- perovskite CaTiO3 supercell of 8 formula units with 1 Ca replaced by Ti and another 1 Ca removed, most stable configuration found, fully relaxed cell: LDA (remark: not checked against measurements) energy relative to 0.75 perovskite CaTiO3 + 0.375 rutile TiO2 172.3 meV per formula unit